crystal & system & theory & remark & result \\
\hline
2L WSe$_2$ (R-type, AbA BcB → AbA CaC sliding) & biaxially strained by -2%, stacking written from the bottom layer up, anion sites capitalized & optB86b-vdW & not checked against measurements & lattice constant (fixed at the lone layer's with this strain) 3.231 Å; change in the electrostatic potential step (vacuum above minus below) 84.3 mV; switchable 2D polarization (half the magnitude of the change in the vertical dipole per area) 0.373 pC/m; 2D elastic constant C11 of one layer 147.4 N/m; 2D elastic constant C12 of one layer 26.1 N/m \\
2L MoS$_2$ (R-type, AbA BcB → AbA CaC sliding) & vertical pressure P$_z$ = 8 GPa, site labels in bottom-up order, uppercase anions & LDA & not checked against measurements & lattice constant (fixed at the lone layer's) 3.120 Å; change in the electrostatic potential step (vacuum above minus below) 334.2 mV; switchable 2D polarization (half the magnitude of the change in the vertical dipole per area) 1.480 pC/m; sliding barrier 69.30 meV per unit cell; sliding barrier per area 8.218 meV/Å²; peak interlayer shear stress 2280 MPa \\
5-layer stack of BN in Ab Bc Ab Ca Ab stacking & atomic planes listed from the bottom, A/B/C for anions and a/b/c for cations & rev-vdW-DF2 & not checked against measurements & lattice constant (fixed at the lone layer's) 2.509 Å; interlayer binding energy (per interface) 21.32 meV/Å²; electrostatic potential step (vacuum above minus below) -8.0 mV; out-of-plane 2D polarization (positive upward) -0.071 pC/m \\
AbA-BcB-AbA-stacked MoSe$_2$/WSe$_2$/MoSe$_2$ heterotrilayer & anion positions in capital letters, lowest plane first, strained to remove the lattice mismatch & LDA & not checked against measurements & lattice constant 3.247 Å; electrostatic potential step (vacuum above minus below) 0.0 mV; out-of-plane 2D polarization (positive upward) 0.000 pC/m \\